Calculated properties

At the r2SCAN+rVV10 level, tetrakis(dimethylamido)hafnium adsorbed on a full inhibitor layer of acetylacetone (enol) (bound by Hacac → C5H7O2* + ½ H2; 3.4 per nm²), less one molecule per cell, on bare TiN(100) (1.78 nm² cell) shows a minimum H(molecule)–Ti(surface) distance of 2.71 Å, a Hf height of the precursor above the pristine layer's top heavy atom of 2.1 Å and a total Bader charge of the adsorbed molecule of 0.02 e.
At the r2SCAN+rVV10 level, tetrakis(dimethylamido)titanium adsorbed on a full inhibitor layer of aniline (bound by aniline + OH* → C6H6N* + H2O; 2.7 per nm²) on amorphous TiO2 with 4.1 OH/nm² (1.46 nm² cell) (remark: it binds more strongly between the inhibitors; one patch of a glass that a learned potential made) shows a minimum H(molecule)–Ti(surface) distance of 2.37 Å, a Ti height of the precursor above the pristine layer's top heavy atom of -0.8 Å and a total Bader charge of the adsorbed molecule of 0.03 e.